First-principles data

Within GGA-PBEsol, RuCoSi2Sb2 (R3m) is found to have a lattice constant a of 4.160 Å and a lattice constant c of 20.57 Å.
Within PBE+D3(BJ), ordered InSe0.5S0.5 (P2_1/m) is found to have a lattice constant a of 4.404 Å, a lattice constant b of 4.045 Å, a lattice constant c of 10.97 Å, a density of 5.791 g/cm³, a mean distance to the nearest neighbour of 2.617 Å and a β of the conventional cell of 91.11 °.
Within r²SCAN, Sn substituting for Ge (next to 4 Ge) in SiGe (R-3m) (1 in 16) is found to have a lattice constant a of 3.946 Å, a lattice constant c of 38.64 Å, a mean distance from the doped site to its 4 nearest neighbours of 2.549 Å and a change in volume per atom of 1.487 %.
Se at the N position in Ga4PN3 (P-43m) (substitution level 1/12) was studied in r²SCAN, where its lattice constant a equals 4.820 Å, its mean distance from the doped site to its 4 nearest neighbours equals 2.441 Å and its change in volume per atom equals 4.727 %.